Computed values

When an O atom (bonded to 2 In, 1 Ga and 1 Zn; 3.61 Å from the defect) at an O vacancy holding two H (charge +2; as one H on metal and a hydroxyl; the missing O was bonded to 1 In and 2 Ga; nearest metals Ga at 2.0 Å, In at 2.0 Å, Ga at 2.5 Å, Zn at 3.5 Å and Ga at 3.5 Å) in amorphous phase of In-Ga-Zn-O with 2:3:1 cation stoichiometry is calculated with HSE06 on r2SCAN geometries (remark: such values missed their lab check; a learned potential made the glass), the ¹⁷O quadrupole coupling C_Q (eQV_zz/h) is 3.77 MHz.